Computed values

formula  case  method  remark  result
diffusion of the pair of substitutional Si and a vacancy on Hf sites in bulk monoclinic HfO2  charge state q = -4  GGA-PBEsol  the same calculation in r2SCAN missed its lab check; no finite-size charge correction  migration barrier E_m 3.97 eV
amorphous Ga-Zn mixed oxide with a molar Ga-to-Zn ratio of 5:1  Ga atom (bonded to 4 O; 3.46 Å from the defect) at an O vacancy holding one H (charge +1; as H on metal; the missing O was bonded to 3 Ga; nearest metals Ga at 1.7 Å, Ga at 1.8 Å, Ga at 2.6 Å, Ga at 3.3 Å and Ga at 3.4 Å)  HSE06 on r²SCAN geometries  such values missed their lab check; a learned potential made the glass; includes a lasting rearrangement of the glass  ⁷¹Ga quadrupole coupling C_Q (eQV_zz/h) -14.0 MHz